Calculations on Be2SnGeP4 [I-4] with HSE06 yield a lattice constant a of 5.284 Å, a lattice constant c of 10.62 Å, a density of 3.732 g/cm³, a mean distance to the nearest neighbour of 2.234 Å, a shortest distance from Be to its first shell of neighbours of 2.170 Å and a longest distance from Be to its first shell of neighbours of 2.198 Å. With r2SCAN, we obtain for Rh2PdZn3 [P4/mmm] (12 GPa) a lattice constant a of 2.945 Å, a lattice constant c of 8.806 Å, a density of 11.05 g/cm³, a mean distance to the nearest neighbour of 2.536 Å, a shortest distance from Pd to its first shell of neighbours of 2.575 Å and a longest distance from Pd to its first shell of neighbours of 2.575 Å. Calculations on Mg2ZnCd3Se3Te3 [Cm] with HSE06 yield a lattice constant a of 7.617 Å, a lattice constant b of 13.20 Å, a lattice constant c of 7.654 Å, a density of 4.900 g/cm³, a mean distance to the nearest neighbour of 2.646 Å and a β of the conventional cell of 109.4 °. With r2SCAN, we obtain for CaCuTeF [P4/nmm] a lattice constant a of 4.064 Å, a lattice constant c of 9.116 Å, a density of 5.520 g/cm³ and a mean distance to the nearest neighbour of 2.513 Å.